Computed values

With LAK ΔSCF on r2SCAN geometries, we obtain for an O atom (of a hydroxyl; neighbours Ga at 1.86 Å (which has 4 O), In at 2.13 Å (5 O); H at 0.973 Å; 0.97 Å from the defect) at interstitial H (charge +1; as a hydroxyl; nearest metals Ga at 2.3 Å, Zn at 2.7 Å, In at 2.7 Å, Ga at 2.9 Å and In at 2.9 Å) in amorphous In-Ga-Zn oxide (In:Ga:Zn = 1:3:2) (remark: a learned potential made the glass; without the cell's charged background, about 0.2 eV higher per unit of positive charge) a core-level O 1s binding-energy shift (relative to its element's mean in the defect-free film) of 2.09 eV.